Formula & Space group & Theory & Result \\
\hline
Pt10As3Te17 & No. 2 & DFT-r2SCAN & density 9.67 g/cm³; energy above competing phases 50 meV/atom; states at Fermi level 0.23 per eV per atom \\
RbBaZrNbO6 & P42/mmc & DFT-r2SCAN & static permittivity that screens a point charge 228.3 \\